Calculated properties

Formula; Space group; Case; Method; Remark; Result
TaFeAs; Pnma; neutral Ta vacancy, 24-atom cell; MS1; -; near-Fermi-level density of states (DOS, window half-width ≈ 0.4 eV) 0.619 states/eV per atom
SnSi3; Imm2; (010) surface plane, H-terminated 6.6 Å slab; GGA-PBEsol; -; electron affinity (EA) 3.82 eV
Cu2Ti; P63/mmc; Fe_Cu (site 1 of 2), sublattice concentration 1/24; BEEF-vdW; doubtful: it includes the strain energy of another functional's geometry; substitution energy E_sub 0.56 eV
Fe2Co3; -; (0001) film, about 10 Å thick ({111} on the underlying cubic axes), with Ru for the outermost Fe; GGA-PBEsol; -; magnetic moment 0.75 μ_B/atom
Al2Cu2PtIrTi2; P-4m2; -; r²SCAN; -; near-Fermi-level density of states (DOS, window half-width ≈ 0.4 eV) 0.503 states/eV per atom
Ti4CoSn; P4/mcc; Al substituting for Sn, 1 in 4; r²SCAN; -; near-Fermi-level density of states (DOS, window half-width ≈ 0.4 eV) 1.226 states/eV per atom
Ni2Ca3Sr5S12; R32; -; B1WC; -; calculated energy band gap 1.23 eV
Ba3Sr2Ca; Cmmm; neutral Ba-on-Sr antisite, 24-atom cell, from the pure elements; rMS-RPBEl; doubtful: it includes the strain energy of another functional's geometry; energy of formation 0.00 eV